DFT results

A C atom (bonded to O, and to Hf of the surface) of intact adsorbed CO on clean monoclinic HfO$_2$($\bar{1}$11) surface (0.76 nm⁻² coverage) was studied in HSE06 ΔSCF on r²SCAN+rVV10 geometries (remark: its lab check passed, but had no case like this; less sure, as electrons probably drifted into a level that the hole pulls down), where its C 1s BE (vs. E$_{vac}$ of the adsorbate-free surface, one-point calibration to experiment) equals 294.74 eV.
Within DFT (r2SCAN), Ge at the Σ7 (0001) twist grain boundary in hcp Ru (most stable site, one solute atom per 1.33 nm²) is found to have a distance from the Ge solute to the nearest Ru atom of 2.46 Å, a Bader partial charge of the Ge impurity atom of 0.17 e and a Voronoi cell volume of the Ge solute of 14.4 Å3.
Within r²SCAN+rVV10//rev-vdW-DF2, the reaction MoCp(CO)2(NO)* → Mo(CO)2(NO)* + (Cp)* on Mo(321) precovered with 10.8 NH per nm² (1.67 nm² surface supercell) (remark: the same calculation in rev-vdW-DF2 missed its lab check on clean surfaces' barriers; the barrier may be far too high, as the path may not begin at the reactant's lowest pose; only an estimate, as no saddle converged) is found to have a transition-state level on the energy profile, with the gas-phase reactant as zero of -0.24 eV.
Within r²SCAN on HSE06 geometries, the $\mathrm{Sc_{Ga}}$–$\mathrm{B_{Ga}}$ complex in wurtzite GaN in P6$_3$mc (charge +1, spin 1/2, about Cs symmetry, nucleus: Ga with 4 N at 1.92 to 1.96 Å, 1.96 Å from the atom with the most spin) is found to have a ⁶⁹Ga quadrupole coupling constant of 13.5 MHz and a Voronoi atomic spin population ρ of -0.005 electrons.
The adsorbed product of the step O-SiH3* + N2H4 → O-SiH2(NHNH2)* + H2 (earlier: SiH3(NiPr2) binds at O-H and loses NiPr2 as HNiPr2) on α-cristobalite SiO$_2$(101) surface with 4.9 single silanol groups per nm² (0.61 nm⁻² coverage) was studied in r²SCAN on r²SCAN+rVV10 geometries (remark: the product may have lower forms), where its change in the vacuum energy level from the adsorbate-free to the adsorbate-covered surface equals -0.41 eV.
the reaction Ni(iPr-dad)* → Ni(CH3CH(CH3)NCHCHNC(CH3)CH3)* + H* on Ni/Si-terminated NiSi(010) (axes b < a < c) (iPr-dad: 1,4-diisopropyl-1,4-diazabutadiene) was studied in rev-vdW-DF2 (remark: this method missed its lab check; the surface itself rearranges), where its activation energy from the adsorbed reactant equals 0.64 eV.
Within PBE0-D3(BJ)//ωB97X-D3(BJ), fragmentation of the vapor-phase tetrahydrofuran complex TiCl$_4$(C4H8O) on electron capture into Cl⁻ and TiCl$_3$(C4H8O) (thf: tetrahydrofuran) (remark: not checked against measurements) is found to have a thermodynamic energy threshold E$_{thr}$ at 0 K of -0.47 eV.
Within HSE06-D3//r²SCAN+rVV10, N$_2$ adsorbed on hydroxylated bixbyite In$_2$O$_3$(111) with 3.4 × 10¹⁴ bridging OH per cm² (molecularly adsorbed at 0.56 per nm²) (remark: not checked against measurements) is found to have an adsorbate binding energy E$_b$ (more negative = stronger binding) of -0.21 eV.
Within optB86b-vdW, a bilayer of BiTeCl (Te-Bi-Cl from the bottom) on BiTeCl (Cl-Bi-Te from the bottom) in AcB BaC stacking (sites labeled bottom to top, uppercase for anions and lowercase for cations) (remark: not checked against measurements; sensitive to the choice of valence shells) is found to have a relative stacking energy, referenced to AcB CbA of 94.79 meV per unit cell and a van der Waals gap (distance between facing atomic planes) of 3.993 Å.
The point defect $\mathrm{As_{O}}$ in B4 ZnO (total magnetic moment 2 μB for q = +1 and 1 μB for q = 0) was studied in DFT (r2SCAN) (remark: such barriers missed their lab check, and real ones can be far lower), where its Marcus electron-capture barrier, q = +1 equals 0.03 eV and its Marcus barrier for hole capture in charge state 0 equals 0.00 eV.
Within PBE0-D3(BJ)/SMD//B3LYP-D4 with 12 explicit outer waters, the aqueous equilibrium [Ba(H2O)9]²⁺ + NO3⁻ ⇌ [Ba(NO3)(H2O)8]⁺ + H2O (ligand, in any protonation state: nitrate) (remark: the same calculation in ωB97M-V/SMD missed its lab check; the method's mean absolute error on like measurements is 3.3 log units) is found to have a log stability constant (log₁₀ K) at 25 °C of 4.5.
Within DFT (PBEsol), grain boundary diffusion of C in bcc W along the Σ5(210)[001] symmetric tilt boundary (remark: the same calculation in r2SCAN missed its lab check) is found to have a ΔE$_{seg}$ (reference: most stable solute site in bulk W, negative = segregation favored) of -2.76 eV.
One triplet O2 molecule in amorphous GeS$_2$ network (saddle point at a single cell's diffusion bottleneck, whose center is 2.42 Å from the closest atom of the guest-free glass, closest contact d(O–S) = 2.94 Å) was studied in r²SCAN+rVV10 (remark: a learned potential made the glass; the search can miss sites where the gas takes an electron or reacts; the top is approximate, as no saddle converged), where its sum of the net Bader charges of the molecule's atoms equals -0.07 e, its spin moment on the molecule normalized to the free-molecule value equals 0.97, its molecular bond length d equals 1.225 Å, its greatest distance moved by any atom of the glass equals 0.57 Å and its E$_{strain}$ (glass) equals 0.30 eV.
Within rev-vdW-DF2, RhCl₃* dissociation to RhCl₂* + Cl* on the Al/Rh termination of RhAl(110), Cl-precovered at 5.9 nm⁻² (1.01 nm² cell) (remark: this method missed its lab check on clean surfaces' barriers; the saddle has no imaginary mode on a rigid slab; any barrier to entering the layer is left out) is found to have a transition-state level on the energy profile, with the gas-phase reactant as zero of -3.14 eV.
An added O atom (bonded to 3 Ga at 1.88 to 1.89 Å; 1.1 Å into the GaN from the interface at the N face (000-1) of GaN) at an N dangling bond (backed by three Ga) with O in place of the N (charge 0; 1.1 Å into the GaN from the interface at the N face (000-1) of GaN) in a stack of SiO2 on the polar faces of GaN was studied in r²SCAN ΔSCF on HSE06 geometries (remark: atoms' shifts narrowly missed their lab check; one small model of the interface; includes this model's interface dipole), where its E$_B$ − ⟨E$_B$⟩ for O 1s (average taken inside the amorphous SiO$_2$ without the defect) equals -0.58 eV.
Within hybrid DFT (HSE06), Mg on Al's site next to interstitial H in wurtzite AlN in P63mc (charge +1, spin 1/2, about Cs symmetry, nucleus: N with 3 Al at 1.85 to 1.88 Å and 1 Mg at 1.98 Å, 3.29 Å from the atom with the most spin, mean of 2 alike) is found to have a ¹⁴N A-tensor eigenvalue of smallest magnitude of -0.69 MHz, a ¹⁴N HFC principal value A$_{ii}$ (second largest in magnitude) of -0.70 MHz, an A(¹⁴N) principal value (largest in magnitude) of 8.95 MHz and a core contribution to A$_{iso}$(¹⁴N) of -3.15 MHz.